{"compound": "Zr₂Mo₃N₅", "space_group": "No. 187", "method": "PET-MAD-S 1.6 (machine-learned potential)", "lowest optical phonon frequency at Γ (imaginary shown as negative) [cm-1]": 78.77}
{"compound": "Zr₃InN", "space_group": "No. 221", "method": "HISS", "volume per atom [A^3/atom]": 18.1}
{"compound": "CaPd₂Al", "space_group": "No. 59", "method": "N12", "volume per atom [A^3/atom]": 19.0}
{"compound": "Si₂CGe", "space_group": "No. 160", "method": "r2SCAN", "electronic DOS in a window of about ±0.2 eV centered on the Fermi energy [states/eV per atom]": 0.142}
{"compound": "ZrIr₂Zn", "space_group": "No. 123", "system": "+1.5% (110) biaxial strain", "method": "HSE06", "remark": "without LO-TO splitting", "highest Γ-point phonon frequency [cm-1]": 219}
{"compound": "TiCuAl₅", "space_group": "No. 123", "method": "HSE06", "computed band gap [eV]": 0.00}
{"compound": "Sn₅S₂Te₃", "space_group": "No. 12", "system": "at the lattice parameters of Ge₅S₂Te₃", "method": "PET-OMat-S (machine-learned potential)", "remark": "without LO-TO splitting", "highest Γ-point phonon frequency [cm-1]": 216}
{"compound": "KY₂NbO₆", "space_group": "No. 146", "method": "WC", "computed minimum direct band gap [eV]": 3.824}
{"compound": "MoNb₂TaC₄", "space_group": "No. 25", "method": "PET-OMat-S (machine-learned potential)", "volume per atom [A^3/atom]": 11.2}
{"compound": "ScPd₄AlGa₂", "space_group": "No. 123", "method": "PBEsol", "volume per atom [A^3/atom]": 14.9}
{"compound": "In₂Al₃P₅", "space_group": "No. 119", "method": "revPBE0", "computed minimum direct band gap [eV]": 3.143}
{"compound": "Al3Ge", "space_group": "Fm-3m", "method": "HSE03", "volume per atom [A^3/atom]": 17.4}
{"compound": "KTlSe₃", "space_group": "No. 36", "method": "LDA", "remark": "doubtful: the gap is so narrow that the bands may be inverted", "average electron effective mass [m_0]": 0.24}
{"compound": "Cs₂GeCl₂Br₂", "space_group": "No. 139", "method": "mBEEF", "E_form [eV atom⁻¹]": -1.63}
{"compound": "AlIn₃Ga₂As₂P₄", "space_group": "No. 5", "method": "r2SCAN", "hole effective mass (harmonic mean over directions) [m_0]": 0.210, "highest zone-center phonon frequency of the computed cell [cm-1]": 407.4, "mixing energy relative to In₂GaAsP₂ and Al₂GaAsP₂ in the I-4m2 structure [meV/atom]": 2.624}
{"compound": "Ta₃W₂Mo", "space_group": "No. 65", "method": "PET-OMat-S (machine-learned potential)", "shear sound speed (polycrystalline) [km/s]": 2.161, "Debye temperature ΘD from the average sound velocity [K]": 281.3}